Simulation summary

Sc2TeSe [R-3m, #166] by r2SCAN => number of electrons in occupied 4p states per Se atom 4.7, centroid of the occupied Se 4p PDOS (E_F = 0) -5.48 eV
C7H9N [C2/c] by r2SCAN+rVV10 => number of electrons in occupied 2p states per C atom 2.9, centre of gravity of the occupied C 2p states with respect to the top of the valence band -4.25 eV, number of electrons in occupied 1s states per H atom 0.7, centre of gravity of the occupied H 1s states with respect to the top of the valence band -4.60 eV, number of electrons in occupied 2p states per N atom 3.4, centre of gravity of the occupied N 2p states with respect to the top of the valence band -2.76 eV
K3AsO3S [R3c, #161] by r2SCAN => number of electrons in occupied 2p states per O atom 5.1, centre of gravity of the occupied O 2p states with respect to the top of the valence band -1.73 eV, number of electrons in occupied 3p states per S atom 4.9, centre of gravity of the occupied S 3p states with respect to the top of the valence band -0.64 eV
C14H5AsO5S2W [P-1, #2] by r2SCAN+rVV10 => number of electrons in occupied 3p states per S atom 3.7, centre of gravity of the occupied S 3p states with respect to the top of the valence band -4.14 eV
Rb2CaSi4O10 [P-1, #2] by r2SCAN => number of electrons in occupied 4p states per Rb atom 6.0, centre of gravity of the occupied Rb 4p states with respect to the top of the valence band -8.63 eV, number of electrons in occupied 3p states per Si atom 0.9, centre of gravity of the occupied Si 3p states with respect to the top of the valence band -4.57 eV, number of electrons in occupied 2p states per O atom 5.2, centre of gravity of the occupied O 2p states with respect to the top of the valence band -2.57 eV
MnRhPdZn [F-43m, #216] by r2SCAN => number of electrons in occupied 3d states per Mn atom 5.5, centroid of the occupied Mn 3d PDOS (E_F = 0) -2.96 eV, number of electrons in occupied 4d states per Rh atom 8.7, centroid of the occupied Rh 4d PDOS (E_F = 0) -2.21 eV, number of electrons in occupied 4d states per Pd atom 9.5, centroid of the occupied Pd 4d PDOS (E_F = 0) -3.34 eV
MnSb4O12 [P1, #1] by r2SCAN+U => number of electrons in occupied 3d states per Mn atom 4.8, centre of gravity of the occupied Mn 3d states with respect to the top of the valence band -4.39 eV, number of electrons in occupied 5s states per Sb atom 0.7, centre of gravity of the occupied Sb 5s states with respect to the top of the valence band -8.47 eV, number of electrons in occupied 5p states per Sb atom 1.1, centre of gravity of the occupied Sb 5p states with respect to the top of the valence band -5.11 eV
Nd2Co7B3 [P6/mmm] by r2SCAN => number of electrons in occupied 5d states per Nd atom 2.5, centroid of the occupied Nd 5d PDOS (E_F = 0) -2.90 eV, number of electrons in occupied 3d states per Co atom 7.8, centroid of the occupied Co 3d PDOS (E_F = 0) -2.31 eV, number of electrons in occupied 2p states per B atom 2.6, centroid of the occupied B 2p PDOS (E_F = 0) -3.86 eV
mimetite (Pb5(AsO4)3Cl) by r2SCAN => number of electrons in occupied 4p states per As atom 1.2, centre of gravity of the occupied As 4p states with respect to the top of the valence band -4.76 eV, number of electrons in occupied 2p states per O atom 4.9, centre of gravity of the occupied O 2p states with respect to the top of the valence band -2.61 eV, number of electrons in occupied 3p states per Cl atom 5.5, centre of gravity of the occupied Cl 3p states with respect to the top of the valence band -1.53 eV
BaIr2Ge2 [Fddd, #70] by r2SCAN => number of electrons in occupied 5p states per Ba atom 6.0, centroid of the occupied Ba 5p PDOS (E_F = 0) -13.78 eV, number of electrons in occupied 5d states per Ir atom 8.2, centroid of the occupied Ir 5d PDOS (E_F = 0) -3.39 eV, number of electrons in occupied 4s states per Ge atom 1.5, centroid of the occupied Ge 4s PDOS (E_F = 0) -9.61 eV
KCdPuBr6 [P-31c] by r2SCAN+U => number of electrons in occupied 3p states per K atom 6.0, centre of gravity of the occupied K 3p states with respect to the top of the valence band -12.71 eV, number of electrons in occupied 4d states per Cd atom 10, centre of gravity of the occupied Cd 4d states with respect to the top of the valence band -7.74 eV, number of electrons in occupied 6d states per Pu atom 1.8, number of electrons in occupied 5f states per Pu atom 5.2
hcp thallium by r2SCAN => number of electrons in occupied 6s states per Tl atom 1.6, centroid of the occupied Tl 6s PDOS (E_F = 0) -5.72 eV, number of electrons in occupied 6p states per Tl atom 1.5, centroid of the occupied Tl 6p PDOS (E_F = 0) -3.22 eV